Simulation summary

Q: What does r2SCAN+rVV10 give for Zn (0001) on Ca-terminated CaZrO$_3$ (010) (remark: this method failed a lab check: a work of adhesion's change between two substrates)?
A: The interfacial work of separation is 0.81 J/m² and the min(W$_{sep}$, 2γ_metal) is 0.81 J/m².

Q: What does r2SCAN+rVV10 give for AlN (10-10) grown on SnO$_2$ (100)?
A: The interfacial work of separation is 2.79 J/m², the shortest nearest-neighbour distance across the interface is 1.82 Å and the interface dipole (ID) is -1.98 eV.

Q: What does DFT-r2SCAN give for interstitial O at the NiSi(001)/Si(001) interface (0.56×10¹⁴ cm⁻²) (remark: another sort of site lies lower; an idealized interface; this method failed its lab check)?
A: The n-SBH shift relative to the undoped interface is 0.00 eV.

Task: estimate the DFT-r2SCAN result for Sb in place of Ge or Si at the interface of Si0.5Ge0.5 on Si(110) (1.19×10¹⁴ per cm²) (remark: the alloy is an ordered stand-in).
Answer: energy at the Ge site in the second atomic layer of Si$_{0.5}$Ge$_{0.5}$ relative to the main interface site 0.01 eV, energy for Si-site substitution in the Si$_{0.5}$Ge$_{0.5}$ interior with respect to the main interfacial site 0.02 eV and energy for Ge-site substitution in the Si$_{0.5}$Ge$_{0.5}$ interior with respect to the main interfacial site 0.01 eV

Task: estimate the r2SCAN+rVV10 result for P4/mmm Sr2Nb5O9(001) on F-43m TaRuSb(110) (remark: this method failed a lab check: work of separation).
Answer: interfacial work of separation 1.58 J/m²

Q: What does DFT-r2SCAN give for a HfOs contact to Si (110)?
A: The interfacial energy is 1.08 J/m².

Task: estimate the r2SCAN+rVV10 result for NiB (010) grown on AlGaAs$_2$ (100) [zincblende (110)] (remark: this method failed a lab check: work of separation).
Answer: interfacial work of separation 1.33 J/m²

Q: What does DFT-HSE06 give for As impurity on a mixed (Ge,Si) site at the interface between PtSi(110) and Si$_{0.5}$Ge$_{0.5}$(111) (1.25×10¹⁴ cm⁻²) (remark: a nearly equal site gives another shift; the Fermi level reaches a band edge; a lone dopant may differ; an idealized interface; the same calculation in r2SCAN failed its lab check)?
A: The n-SBH shift relative to the undoped interface is -0.07 eV.

Task: estimate the DFT-HSE06 result for AlInP$_2$ (100) [zincblende (110)] covered by Si (110), fit 3 (remark: not checked against measurements).
Answer: valence band offset ΔE$_v$ (positive if lower in the substrate) 0.44 eV and conduction band offset ΔE$_c$ (positive if lower in the substrate) -0.62 eV

Q: What does r2SCAN with HSE06 band edges give for a crystalline Mo$_3$Al/a-HfSiO$_4$ gate stack, with 2 O/nm² at the interface (remark: a learned potential made the glass; doubtful)?
A: The Schottky barrier Φ$_p$ is 4.229 eV.

Q: What does HSE06 + SOC give for the Al$_{0.9375}$Ga$_{0.0625}$As$_{0.5625}$P$_{0.4375}$/Ge heterojunction, pseudomorphic on Ge(110) (remark: this method failed a lab check: barrier for electrons)?
A: The conduction band offset ΔE$_c$ (positive if lower in the first layer) is 0.088 eV.

Q: What does DFT-r2SCAN give for a crystalline W$_3$TaC$_4$/a-HfO$_2$ gate stack, with 7 O/nm² at the interface (remark: a learned potential made the glass)?
A: The electrode work function (WF) after interface cleavage is 5.515 eV.

Task: estimate the r2SCAN+rVV10 with HSE06 band edges result for monolayer TiS3 on Ru(11-20) (remark: the sheet didn't stay whole; this method failed a lab check: a barrier's change between two contacts, against spectra).
Answer: Schottky barrier Φ$_n$ 0.072 eV and Schottky barrier Φ$_p$ 1.044 eV

Q: What does r2SCAN+rVV10 with HSE06 band edges give for a CuAu$_3$ (110) contact to CuGaSe$_2$ (110) (remark: this method failed a lab check: a barrier's change between two metals on one substrate)?
A: The Schottky barrier Φ$_n$ is 0.66 eV and the Schottky barrier Φ$_p$ is 0.70 eV.

Q: What does r2SCAN+rVV10 give for Nb$_3$Sn (110) grown on SiC$_2$N$_4$ (110)?
A: The shortest nearest-neighbour distance across the interface is 2.00 Å and the interface dipole (ID) is -0.06 eV.

Q: What does DFT-r2SCAN give for a BePd contact to 6H-SiC (0001)?
A: The interfacial energy is 1.63 J/m².